DFT results

Compound, Case, Functional, Remark, Result
amorphous In-Ga-Zn oxide (In:Ga:Zn = 2:1:2), "Ga atom (neighbours O at 1.81, 1.83 and 1.86 Å; H at 1.66 Å; nearest metal Zn at 3.02 Å; 1.63 Å from the defect) at an O vacancy holding one H (charge +1; as H on metal; the missing O was bonded to 1 In, 1 Ga and 1 Zn; nearest metals Ga at 1.6 Å, Zn at 2.0 Å, In at 2.4 Å, Zn at 3.5 Å and Zn at 3.7 Å)", LAK on r2SCAN geometries, "such values missed their lab check; a learned potential made the glass; the sign means little, as η is near 1", quadrupole coupling C_Q of ⁷¹Ga -13.4 MHz; field-gradient asymmetry η 0.94
glassy Ga₂O₃, "Ga atom (bonded to 4 O; 3.35 Å from the defect) at interstitial H (charge -1; as a hydroxyl; nearest metals Ga at 2.5 Å, Ga at 2.5 Å, Ga at 2.8 Å, Ga at 3.0 Å and Ga at 3.0 Å)", LAK on r2SCAN geometries, "such values missed their lab check; a learned potential made the glass; metals trap two of the electrons, and in HSE06 such forms are almost never as stable as charge +1; includes a lasting rearrangement of the glass; the sign means little, as η is near 1", quadrupole coupling C_Q of ⁷¹Ga 25.2 MHz
a-InGaZnO₄ at a low density of 4.75 g/cm³, "Ga atom (bonded to 4 O at 1.80 to 1.94 Å), pristine, quenched model 2", r2SCAN with semicore states, such values missed their lab check; a learned potential made the glass, quadrupole coupling C_Q of ⁷¹Ga -20.9 MHz
amorphous In-Ga-Zn-O (In:Ga:Zn = 1:3:6), "Ga atom (bonded to 4 O; to 5 O without the defect; 3.58 Å from the defect) at interstitial H (charge -1; as a hydroxyl; nearest metals Zn at 2.4 Å, Zn at 2.5 Å, Ga at 2.8 Å, Ga at 2.9 Å and Zn at 2.9 Å)", HSE06 on r2SCAN geometries, "such values missed their lab check; a learned potential made the glass; it may ionize in a larger cell; metals trap two of the electrons, and in HSE06 such forms are almost never as stable as charge +1; the sign means little, as η is near 1", quadrupole coupling C_Q of ⁷¹Ga 25.2 MHz
amorphous In-Ga-Zn-O (In:Ga:Zn = 4:2:3), "Ga atom (bonded to 5 O; 2.95 Å from the defect) at an O vacancy holding two H (charge 0; as two H on metals; the missing O was bonded to 3 In and 1 Zn; nearest metals Zn at 2.1 Å, In at 2.2 Å, In at 2.3 Å, In at 2.5 Å and Zn at 3.1 Å)", LAK on r2SCAN geometries, such values missed their lab check; a learned potential made the glass, quadrupole coupling C_Q of ⁷¹Ga 13.1 MHz
amorphous In-Ga-Zn oxide (In:Ga:Zn = 1:4:1), "Ga atom (bonded to 4 O at 1.82 to 1.94 Å), defect-free, quenched sample 2", DFT (r2SCAN), such values missed their lab check; a learned potential made the glass, quadrupole coupling C_Q of ⁷¹Ga 24.0 MHz; field-gradient asymmetry η 0.42
amorphous indium-gallium oxide (1:1 In:Ga), "Ga atom (with a share of the trapped electrons; neighbours O at 1.84, 1.94 and 2.07 Å; nearest metal Ga at 2.45 Å; 1.44 Å from the defect) at an O vacancy (charge 0; the missing O was bonded to 1 In and 2 Ga; nearest metals Ga at 1.4 Å, Ga at 1.6 Å, In at 2.6 Å, In at 3.8 Å and In at 3.9 Å)", HSE06 on r2SCAN geometries, such values missed their lab check; a learned potential made the glass, quadrupole coupling C_Q of ⁷¹Ga -40.2 MHz; field-gradient asymmetry η 0.58
amorphous In-Ga-Zn-O (In:Ga:Zn = 4:1:1), "Ga atom (bonded to 4 O at 1.83 to 1.89 Å), pristine, quenched model 3", r2SCAN with semicore states, such values missed their lab check; a learned potential made the glass, quadrupole coupling C_Q of ⁷¹Ga -9.8 MHz
amorphous indium-gallium oxide (1:2 In:Ga), "Ga atom (bonded to 4 O at 1.82 to 1.84 Å), pristine, quenched model 1", r2SCAN with semicore states, such values missed their lab check; a learned potential made the glass, quadrupole coupling C_Q of ⁷¹Ga -14.2 MHz
amorphous In-Ga-Zn oxide (In:Ga:Zn = 2:1:1), "Ga atom (bonded to 5 O; 3.93 Å from the defect) at an O vacancy (charge +2; the missing O was bonded to 3 In and 1 Zn; nearest metals In at 2.2 Å, In at 2.2 Å, In at 2.4 Å, Zn at 2.9 Å and In at 3.6 Å)", LAK on r2SCAN geometries, such values missed their lab check; a learned potential made the glass; includes a lasting rearrangement of the glass, quadrupole coupling C_Q of ⁷¹Ga 12.0 MHz
amorphous In-Ga-Zn-O (In:Ga:Zn = 1:2:1), "Ga atom (bonded to 4 O at 1.80 to 1.93 Å), pristine, quenched model 2", HSE06 on r2SCAN geometries, such values missed their lab check; a learned potential made the glass, quadrupole coupling C_Q of ⁷¹Ga 21.2 MHz
amorphous indium-gallium oxide (3:1 In:Ga), "Ga atom (bonded to 5 O; 3.42 Å from the defect) at an O vacancy holding two H (charge 0; as two H on metals; the missing O was bonded to 1 In and 2 Ga; nearest metals Ga at 1.8 Å, In at 2.2 Å, Ga at 2.5 Å, Ga at 2.9 Å and Ga at 3.5 Å)", LAK on r2SCAN geometries, such values missed their lab check; a learned potential made the glass, quadrupole coupling C_Q of ⁷¹Ga -12.4 MHz
amorphous In-Ga-Zn-O (In:Ga:Zn = 1:3:2), "Ga atom (bonded to 4 O; 3.81 Å from the defect) at an O vacancy (charge 0; the missing O was bonded to 1 In and 2 Ga; nearest metals Ga at 1.5 Å, Ga at 1.6 Å, In at 2.7 Å, Zn at 3.3 Å and In at 3.5 Å)", LAK on r2SCAN geometries, such values missed their lab check; a learned potential made the glass, quadrupole coupling C_Q of ⁷¹Ga 15.3 MHz
amorphous In-Ga-Zn-O (In:Ga:Zn = 2:2:1), "Ga atom (bonded to 5 O at 1.82 to 2.10 Å), pristine, quenched model 7", HSE06 on r2SCAN geometries, such values missed their lab check; a learned potential made the glass, quadrupole coupling C_Q of ⁷¹Ga 13.9 MHz
amorphous In-Ga-Zn-O (In:Ga:Zn = 3:2:1), "Ga atom (bonded to 4 O at 1.81 to 1.88 Å) (the lower in coupling of 2 such), pristine, quenched model 2", r2SCAN with semicore states, such values missed their lab check; a learned potential made the glass, quadrupole coupling C_Q of ⁷¹Ga 13.0 MHz
amorphous gallium-zinc oxide (1:1 Ga:Zn), "Ga atom (bonded to 4 O; 3.55 Å from the defect) at an O vacancy (charge +2; the missing O was bonded to 1 Ga and 3 Zn; nearest metals Ga at 2.5 Å, Zn at 2.6 Å, Zn at 2.7 Å, Zn at 2.8 Å and Ga at 3.6 Å)", LAK on r2SCAN geometries, such values missed their lab check; a learned potential made the glass; includes a lasting rearrangement of the glass, quadrupole coupling C_Q of ⁷¹Ga 24.2 MHz
amorphous In-Ga-Zn oxide (In:Ga:Zn = 1:1:4), "Ga atom (bonded to 4 O at 1.81 to 1.96 Å), defect-free, quenched sample 4", HSE06 on r2SCAN geometries, such values missed their lab check; a learned potential made the glass, quadrupole coupling C_Q of ⁷¹Ga -25.2 MHz
amorphous indium-gallium oxide (1:5 In:Ga), "Ga atom (bonded to 5 O; 3.33 Å from the defect) at interstitial H (charge +1; as a hydroxyl; nearest metals Ga at 2.4 Å, Ga at 2.5 Å, In at 2.7 Å, Ga at 2.8 Å and Ga at 3.0 Å)", HSE06 on r2SCAN geometries, such values missed their lab check; a learned potential made the glass, quadrupole coupling C_Q of ⁷¹Ga 13.4 MHz
amorphous In-Ga-Zn-O (In:Ga:Zn = 1:1:2), "Ga atom (bonded to 4 O at 1.82 to 1.88 Å), pristine, quenched model 3", r2SCAN with semicore states, such values missed their lab check; a learned potential made the glass, quadrupole coupling C_Q of ⁷¹Ga -10.0 MHz
amorphous gallium-zinc oxide (1:2 Ga:Zn), "Ga atom (neighbours O at 1.92, 1.93, 1.95 and 1.97 Å; H at 1.68 Å; nearest metal Zn at 2.96 Å; 1.68 Å from the defect) at an O vacancy holding one H (charge +1; as H on metal; the missing O was bonded to 1 Ga and 3 Zn; nearest metals Ga at 1.8 Å, Zn at 1.9 Å, Zn at 2.4 Å, Zn at 3.0 Å and Zn at 3.2 Å)", HSE06 on r2SCAN geometries, such values missed their lab check; a learned potential made the glass, quadrupole coupling C_Q of ⁷¹Ga 16.4 MHz; field-gradient asymmetry η 0.68
amorphous In-Ga-Zn-O (In:Ga:Zn = 3:1:2), "Ga atom (bonded to 4 O; 3.41 Å from the defect) at interstitial H (charge -1; as a hydroxyl; nearest metals In at 2.7 Å, In at 2.8 Å, In at 2.8 Å, Ga at 2.9 Å and Zn at 3.3 Å)", HSE06 on r2SCAN geometries, "such values missed their lab check; a learned potential made the glass; it may ionize in a larger cell; metals trap two of the electrons, and in HSE06 such forms are almost never as stable as charge +1", quadrupole coupling C_Q of ⁷¹Ga -13.0 MHz